A neutral selenium-on-tellurium antisite in Hg3SSeTe (space group Imm2, orthorhombic) (30 atoms per supercell) was studied in HSE06, where its calculated energy gap between occupied and unoccupied states equals 0.000 eV.

Within MS-B86bl, aluminum-site lead (next to 6 Al, 3 Hf and 3 Nb) in Hf3NbAl2C2 (space group P3m1, trigonal) (1 out of 8) is found to have a N(E) within ~0.4 eV of EF of 0.308 states/eV per atom.

Within LDA, P substituting for As (site 3 of 3) in Al6As5Sb (space group P-4m2) (1 in 20) (remark: doubtful: it includes the strain energy of another functional's geometry) is found to have a substitution energy E_sub of -0.20 eV.

The (100) surface of TaAu5 (space group C2/m) (11.9 Å film) was studied in HSE06, where its E_vac − EF equals 4.40 eV.

Within DD-RSH-CAM, Rb4KH5 (space group R-3m, rhombohedral) is found to have a calculated width of the largest electronic gap close to EF of 5.737 eV and a calculated energy gap between occupied and unoccupied states of 5.737 eV.

Within r2SCAN+SOC, phosphorus-site selenium in Cu5AlP (space group P4/mmm, tetragonal) (1 out of 4) is found to have a N(E) within ~0.4 eV of EF of 0.310 states/eV per atom.

Within PBEsol, In4Sn5 (space group C2/m, monoclinic) is found to have a formation energy per atom of -0.01 eV atom⁻¹.

A neutral indium-on-arsenic antisite in InAuAs2 (space group C2/m, monoclinic) (relative to the pure elements, supercell of 36 atoms) was studied in r²SCAN, where its formation energy equals 0.41 eV.

Within HSE12, Ba2PdAu3Ga4 (space group P-4m2, tetragonal) is found to have a N(E) within ~0.4 eV of EF of 0.415 states/eV per atom.

infinite-layer CaCuO2 was studied in PBEsol, where its N(E) within ~0.4 eV of EF equals 0.188 states/eV per atom.

CaPdF5 (space group C2/c) was studied in LDA (remark: doubtful: it includes the strain energy of another functional's geometry), where its formation energy per atom equals -2.66 eV atom⁻¹.

The (10-10) surface of Hf6PtP2 (space group P-62m, hexagonal) (12.7-Å-thick slab) was studied in MACE-MPA-0 (machine-learned potential), where its surface energy σ equals 1.27 J/m².

The (100) surface of SrSnS2 (space group P21/m, monoclinic) (4.2-Å-thick slab) was studied in SevenNet-l3i5 (machine-learned potential), where its surface energy σ equals 0.38 J/m².

Au3Cu2 (space group I4/mmm, tetragonal) was studied in EAM (force field), where its modulus of rigidity (Hill average) equals 39.15 GPa, its isotropic Young's modulus in the Voigt–Reuss–Hill (VRH) scheme equals 110.1 GPa, its stiffness matrix element C11 equals 253.8 GPa, its stiffness matrix element C12 equals 138.2 GPa, its stiffness matrix element C13 equals 184.7 GPa and its stiffness matrix element C33 equals 239.3 GPa.

InGa3N4 (space group I-42m) was studied in MACE-MPA-0 (machine-learned potential), where its formation energy per atom equals -0.36 eV atom⁻¹.

The (110) surface of Sc8C2N3 (space group C2/m, monoclinic) (11.0-Å-thick slab) was studied in HSE06, where its calculated energy gap equals 0.00 eV.